Computed values

Al<sub>2</sub>GeSiO<sub>7</sub> (space group Cm, no. 8), point defect Sb<sub>Si</sub>, sublattice concentration 1/4 | r²SCAN | length of lattice vector a 6.352 Å | cell parameter along the b axis 7.906 Å | unit-cell edge length c 4.969 Å | mean distance between the dopant and its 4 nearest neighbours 1.934 Å | relative variation of the volume per atom 1.536 %
B2 YCu | rVV10 | atomic volume 21 Å^3/atom